Computed values

NiP2O5F2 [C2] was studied in r2SCAN+U, where its energy of formation equals -2.30 eV/atom.
Ti2N2ICl [P21/m] was studied in rev-vdW-DF2, where its energy of formation equals -1.48 eV/atom.